crystal, space group, system, functional, electron affinity [eV]
trigonal Ba1 Co2 F6, "P-31m, No. 162", "(11-20) face, 8.0 Å thin film", PBEsol, 4.49